| formula | space group | case | theory | remark | mean density of states in a window of roughly ±0.2 eV centred on EF [states/eV per atom] |
|---|---|---|---|---|---|
| GaAg₂AuLa₄(10-10) surface | R-3m, no. 166 | slab thickness = 4.6 Å | SG4 | doubtful | 1.298 |
| BiSnAu₂ | P-6m2, no. 187 | - | r²SCAN+SOC | - | 0.394 |